| crystal | space group | system | method | remark | result |
|---|---|---|---|---|---|
| reaction 3 Rh(acac)3(g) + 4 SiH3CH3(g) → Rh3Si4(s) + 9 CH3CCH(g) + 4 CH2CO(g) + 14 CO(g) + 43/2 H2(g) | - | acac: acetylacetonate | ωB97M-V with measured sublimation enthalpies and rev-vdW-DF2's formation energy of the solid | this method missed its lab check | 298 K reaction enthalpy 30.24 eV |
| gas-phase dissociation CrCp(NH2) → Cr(NH2) + Cp | - | - | CCSD(T)//ωB97X-D3(BJ) | not checked against measurements | bond dissociation energy D_0 3.82 eV |
| Al(111) with no preadsorbed species | - | band of the C-C stretch of CH bonded to two C (mixed with the bend of CH bonded to Al and two C; bend of CH bonded to two C and Ru; the 4th highest in wavenumber of 4 such; one mode per cell) at the reacting site after the step RuCp2 → Ru(C5H5)* + C5H5*, computational cell 1.1 nm² in area | rev-vdW-DF2 | the product may have lower forms | average length of the stretching bonds 1.426 Å |
| amorphous In-Ga-Zn oxide (In:Ga:Zn = 1:4:1) | - | O atom (neighbours Ga at 1.86 Å (which has 4 O), Ga at 1.94 Å (4 O), Zn at 2.07 Å (5 O), In at 2.35 Å (6 O); 3.4 Å from the defect) at an O vacancy holding one H (charge -1; as H on metal; the missing O was bonded to 1 In and 2 Ga; nearest metals In at 1.8 Å, Ga at 1.8 Å, Ga at 2.4 Å, Ga at 3.2 Å and Ga at 3.3 Å) | HSE06 on r²SCAN geometries | such values missed their lab check; a learned potential made the glass; metals trap two of the electrons, and in HSE06 such forms are almost never as stable as charge +1 | C_Q(¹⁷O) 2.96 MHz; ηQ 0.45 |
| gallium nitride (GaN) | - | Al_{Ga}-Fe_{Ga} associate, charge 0, spin 5/2, about C1 symmetry, nucleus: Ga with 4 N at 1.94 to 1.95 Å, 3.2 Å from the atom with the most spin, mean of 2 alike | DD-PBE0 on HSE06 geometries | the sign means little, as η is near 1 | CQ(⁶⁹Ga) 1.67 MHz |
| the reaction Al(C2H5)(hfac)* → Al(C2H5)* + hfac* on Al/Cu-terminated θ-CuAl2(101) | - | hfac: hexafluoroacetylacetonate | optB88-vdW//rev-vdW-DF2 | the same calculation in rev-vdW-DF2 missed its lab check; the surface itself rearranges | activation barrier relative to the adsorbed reactant 1.44 eV |
| Al2AsSb | No. 115 | Cr_{i}, alloy with ordered site occupancies | r²SCAN+rVV10 | - | net atomic charge of Cr from Bader analysis, defect charge state +2 0.80 e; net atomic charge of Cr from Bader analysis, defect charge state +1 0.67 e |
| amorphous mixed oxide of indium, gallium and zinc in the atomic proportions 1:3:6 | - | O atom (bonded to 2 Ga and 1 Zn; 2.75 Å from the defect) at an O vacancy (charge 0; the missing O was bonded to 1 In, 1 Ga and 2 Zn; nearest metals In at 1.6 Å, Ga at 1.9 Å, Zn at 2.1 Å, Zn at 2.1 Å and Zn at 3.5 Å) | LAK on r²SCAN geometries | such values missed their lab check; a learned potential made the glass | C_Q(¹⁷O) 4.67 MHz |
| reaction Ni(iPr-amd)2* → Ni(CH3CH(CH3)NC(CH2)NCH(CH3)CH3)(iPr-amd)* + H* on Ni/Si-terminated NiSi(111) precovered with 3.9 Cl per nm² | - | 1.54 nm² cell, iPr-amd: N,N'-diisopropylacetamidinate | harmonic transition-state theory on optB88-vdW//rev-vdW-DF2 | the same calculation in rev-vdW-DF2 missed its lab check on clean surfaces' barriers; the saddle has no imaginary mode on a rigid slab; the surface itself rearranges; the layer rearranges into a higher form than its reference, and a lower one may exist; the search may have missed a lower arrangement of the layer; may be too fast, as any rise to the separated fragments isn't counted | log10(reaction probability per collision from the gas) at 300 °C, site blocking by the layer ignored -1.2 |
| antipolar orthorhombic (Pbca) HfO2 co-doped with 12.5 cat.% Al and 6.25 cat.% W | - | fully relaxed, single Hf26Al4W2O64 SQS | r²SCAN+rVV10 | - | effective coordination number of O 3.2; average bond distance of O to its bonded neighbors 2.087 Å |
| freestanding (101)-oriented ZrO2 thin film 8 cation layers thick, cut from the ferroelectric orthorhombic Pca2_1 phase | - | polar axis [001], 1 HCl added to each side of the 37 Å² surface cell, positive and negative refer to the as-cut polarization | r²SCAN+rVV10 | not checked against measurements; the film left that phase as it relaxed, and what it became depends on the search; sensitive to the arrangement of H; the k-mesh can miss a band edge | VBM depth below the vacuum level of the negative polar face 7.87 eV; P− surface electron affinity 3.61 eV |
| C | No. 227 | N_{C}-S_{C} associate, charge 0, spin 1/2, about Cs symmetry, nucleus: S with 3 C at 1.67 to 1.77 Å, part of the defect and with the most spin | PBEsol on HSE06 geometries | this charge is never the stable one | ³³S nuclear quadrupole coupling constant 32.8 MHz; net unpaired spin inside the atomic Voronoi polyhedron 0.219 electrons |
| the reaction MoOF4* → MoOF3* + F* on Mo(110) precovered with 10.7 H per nm² | - | 1.12 nm² cell | harmonic transition-state theory on r²SCAN+rVV10//rev-vdW-DF2 | the same calculation in rev-vdW-DF2 missed its lab check on clean surfaces' barriers; the saddle is mainly another motion than the bond's breaking; may be too fast, as any rise to the separated fragments isn't counted | log10(k1/s⁻¹), forward step, T = 200 °C 8.7; log10(k1/s⁻¹), forward step, T = 300 °C 9.5; log10(k1/s⁻¹), forward step, T = 400 °C 10.1; log10(reaction probability per collision from the gas) at 300 °C, site blocking by the layer ignored 0.0 |
| bare WC(0001), ending in W | - | ordered monolayer of the thiol C10H5F17S (R-SH → RS* + ½ H2, R = 1H,1H,2H,2H-perfluorodecyl), 3.42 molecules per nm², 1 per cell | rev-vdW-DF2 | not checked against measurements | per-molecule reaction energy ΔEr (from the uncoated surface and gaseous reactant, ΔEr < 0 favorable) -3.18 eV; area-normalised energy of reaction between the uncoated substrate and the vapour (negative when exothermic) -10.9 eV/nm²; Φ_bare 5.12 eV |
| amorphous mixed oxide of indium, gallium and zinc in the atomic proportions 2:1:2 | - | O atom (bonded to 1 In, 1 Ga and 2 Zn; 3.06 Å from the defect) at an O vacancy (charge 0; the missing O was bonded to 2 In and 1 Ga; nearest metals In at 1.5 Å, In at 2.0 Å, Ga at 2.1 Å, Ga at 3.2 Å and Zn at 3.4 Å) | LAK on r²SCAN geometries | such values missed their lab check; a learned potential made the glass | C_Q(¹⁷O) 2.78 MHz |
| rutile TiO2 with 1 Gd for Ti and 1 interstitial H in 16 formula units | - | lowest arrangement found, stress-free, space group P1, the ideal rutile cell's axes a ≤ b | LDA | the same calculation in r2SCAN+rVV10 missed its lab check; the rutile cell can't hold a distortion that may lower it; the cell is polar, so this may be a frozen ferroelectric's response; undoped rutile TiO2 comes out much too soft | frequency of the soft mode polarized along a 158 cm-1; soft TO mode frequency for E ∥ b 95 cm-1; ω_soft (E ∥ c) 77 cm-1; Δε_soft/ε_ion along a 0.24; fraction of the b-axis ionic permittivity due to the soft mode 0.13; soft-mode dielectric strength normalised to the sum over all polar phonons (E ∥ c) 0.15 |
| CH3 adsorbed on Si-terminated CoSi2(111) precovered with 1.3 iPr-amd per nm² | - | 1.49 nm² cell, iPr-amd: N,N'-diisopropylacetamidinate | rev-vdW-DF2 | - | net Bader charge of the adsorbate -0.64 e; change in surface work function after adsorption -0.04 eV; upper end of the adsorbate's harmonic vibrational spectrum 3055 cm-1 |
| an N dangling bond (backed by two Si) with added F near the interface of Si2N2O on Si(001) | - | 4.6 Å into the amorphous Si2N2O from interface 1 | HSE06 | one site in one model; the site was built around H, so may be tight; a lower structure may be missing; not checked against measurements | binding energy Eb referenced to an isolated F atom, positive for a bound state, with the defect charge unchanged at 0 2.59 eV; binding energy relative to an isolated F atom with the Fermi level at the Si valence band maximum (positive = bound) 2.30 eV; F binding energy with respect to the isolated atom, Fermi energy at the centre of the Si band gap (positive if binding is favourable) 1.73 eV; Eb vs. free F atom (EF = EC of Si, positive if bound) 1.17 eV |
| gaseous iPr-fmd | - | name: the neutral radical of the N,N'-diisopropylformamidinato ligand | G0W0@ωB97X-D3(BJ)//ωB97X-D3(BJ) | not checked against measurements | binding energy of occupied level 7 counted down from the HOMO, degenerate levels counted once 12.2 eV; binding energy of occupied level 8 counted down from the HOMO, degenerate levels counted once 12.4 eV; binding energy of occupied level 9 counted down from the HOMO, degenerate levels counted once 12.8 eV; binding energy of occupied level 10 counted down from the HOMO, degenerate levels counted once 13.3 eV; binding energy of occupied level 11 counted down from the HOMO, degenerate levels counted once 13.7 eV; binding energy of occupied level 12 counted down from the HOMO, degenerate levels counted once 13.9 eV |
| tantalum aluminum carbide (Ta2AlC) | No. 194 | Rh_{Al} | r²SCAN | - | μ(Rh) 0 μB; trace of the relaxation volume tensor 1.5 Å³; minimum Rh-Al distance 2.70 Å; minimum Rh-Ta distance 2.80 Å |
| W(CH3)6 adsorbed on Si-terminated tetragonal WSi2(112) precovered with 6.4 Cl per nm² | - | 1.24 nm² cell | optB88-vdW//rev-vdW-DF2 | the same calculation in rev-vdW-DF2 missed its lab check on clean surfaces; the surface itself rearranges; an adsorbed state may be short-lived; only a state on top of the layer, and a chemisorbed one may have been missed; the layer has a lower arrangement that the search missed; may include a further rebuilding of the surface | E_ads (negative if bound) -0.62 eV |
| reaction Co(iPr-amd)2* → Co(CH3CH(CH2)NC(CH3)NCH(CH3)CH3)(iPr-amd)* + H* on Co/Si-terminated CoSi(100) precovered with 0.6 iPr-amd per nm² | - | 1.56 nm² cell, iPr-amd: N,N'-diisopropylacetamidinate | harmonic transition-state theory on rev-vdW-DF2 | this method missed its lab check on clean surfaces' barriers; an adsorbed state may be short-lived; the barrier may be far too high, as the path may not begin at the reactant's lowest pose; may be too fast, as any rise to the separated fragments isn't counted | log10(k1/s⁻¹), forward step, T = 200 °C -2.2; log10(k1/s⁻¹), forward step, T = 300 °C 0.2; log10(k1/s⁻¹), forward step, T = 400 °C 2.0 |
| β-Si3N4(0001) with 6.0 × 10^14 cm⁻² NH2 and 6.0 × 10^14 cm⁻² NH | - | etch step (*N)SiF3 + HF(g) + H2O(g) → *NH + H2O(g) + SiF4(g) (HF breaking the last Si-N back bond, with H2O as the proton's relay; once the site has reacted with 2 HF; the site also has a dative bond), periodic surface cell, 1.50 nm² in area | transition-state theory on ωB97M-V//r²SCAN+rVV10 with a CCSD(T) cluster correction | r2SCAN+rVV10 missed its lab check on barriers; the reference surface relaxed to a lower form | log10 of the unimolecular rate constant in s⁻¹ at 25 °C, adsorbed state to transition state -10.5; log10 of the unimolecular rate constant in s⁻¹ at 250 °C, adsorbed state to transition state -0.5; log10 of the unimolecular rate constant in s⁻¹ at 600 °C, adsorbed state to transition state 4.8 |
| In–O bond cleavage in InF2(H2O)-OIn(OH)2(H2O) (a cluster model of In2O3) by HF2⁻ in aqueous solution | - | explicit solvation by 3 further H2O, 1 mol dm⁻³ etchant, mechanism in which the metal first coordinates the new ligand | PBE0-D3(BJ)/SMD//B3LYP-D4 | this method missed its lab check; in ωB97M-V/SMD it lies below a neighboring minimum, so is no barrier from that side; includes the metal's uptake of water; the metal may hold too few waters; forms with a further bridge, which can be much lower, were left out | ΔG‡ of TS3 (step with 2 H transfers) with respect to the separated reactants at 25 °C -42.7 kJ mol⁻¹ |
| protonolysis reaction GeCl4(g) + CH3C(O)OH(g) → GeCl3OC(CH3)(O)(g) + HCl(g) | - | - | CCSD(T)//ωB97X-D3(BJ) | the same calculation in ωB97M-V missed its lab check on activation energies; its basis overbinds saddles with such heavy atoms, so the barrier is probably too low | ΔH‡(298 K) relative to separated reactants on the singlet surface 66.6 kJ mol⁻¹ |
| ZnSe (F-43m) with In on 3.12% of the Zn sites (6.9×10²⁰ cm⁻³) | - | periodic array of neutral dopants, at the undoped r2SCAN lattice, no spin-orbit coupling | TASK on r²SCAN geometries | not checked against measurements; its carriers are neither clearly free nor bound | doping-induced valence band edge shift (aligned at the host cores) -0.005 eV; retained spectral weight at the valence band maximum (VBM) 99 %; In character at the top of the valence band 0.4 %; spin splitting at the top of the valence band (E_minority − E_majority) 0.013 eV |
| sinoite (N2OSi2) | - | silicon-site vanadium, charge -1, spin 1, about C1 symmetry, nucleus: N with 2 Si at 1.67 Å and 1 V at 1.95 Å, 1.95 Å from the atom with the most spin | PBEsol on HSE06 geometries | - | ¹⁴N Fermi contact hyperfine constant -4.61 MHz; axial part b of the ¹⁴N hyperfine interaction (A∥ = a_iso + 2b) 0.25 MHz; net unpaired spin inside the atomic Voronoi polyhedron 0.039 electrons |
| AlH(acac) adsorbed on Al-terminated NiAl(100) | - | acac: acetylacetonate | rev-vdW-DF2 | - | net Bader charge of the adsorbate -1.67 e; ΔWF on adsorption, 1.0 nm² per adsorbate -0.33 eV; upper end of the adsorbate's harmonic vibrational spectrum 3059 cm-1 |
| amorphous ternary oxide containing gallium and zinc in a mole ratio of 2 to 1 | - | Ga atom (neighbours O at 1.84, 1.89 and 1.89 Å; H at 1.56 Å; nearest metal Zn at 3.15 Å; 1.56 Å from the defect) at an O vacancy holding two H (charge 0; as two H on metals; the missing O was bonded to 2 Ga and 1 Zn; nearest metals Ga at 2.0 Å, Zn at 2.0 Å, Ga at 2.3 Å, Ga at 3.2 Å and Ga at 3.2 Å) | HSE06 on r²SCAN geometries | such values missed their lab check; a learned potential made the glass | ⁷¹Ga quadrupole coupling constant (C_Q) -19.8 MHz; ηQ 0.56 |
| near-interfacial Cl_i defect in an a-HfO2/a-In3GaZn2O8 stack | - | 0.3 Å from interface 2 on the a-In3GaZn2O8 side, q = +1: 1 O + 1 Zn neighbours, q = -1: 2 Hf + 1 Zn neighbours | HSE06 | one site in one model; includes a wider rearrangement of the stack; the defect moves or rebonds away from this site; not converged with the cell's size; this method missed its lab check | spacing of the (q/q−1) and (q+1/q) charge transition levels, U_eff = ε(q/q−1) − ε(q+1/q), at q = 0 -1.30 eV |
| interstitial H in non-crystalline In-Ti oxide of metal ratio In:Ti = 5:1 | - | sample #5 (155 atoms), Fermi level at the CBM, relative to ½H2 | HISS | a learned potential made the glass; not checked against measurements; includes a lasting rearrangement of the glass | lowest formation energy over all sites for a hydroxyl next to two trapped electrons at charge -1 -0.09 eV |
| layered h-Zn0.67Mg0.33O (constrained flat) with 4.17 cat.% Li and charge-compensating oxygen vacancies (2.08% of O sites) | - | fully relaxed, single Zn30Mg16Li2O47 SQS | r²SCAN | not checked against measurements | a-axis lattice parameter 3.455 Å; cell parameter c 4.324 Å |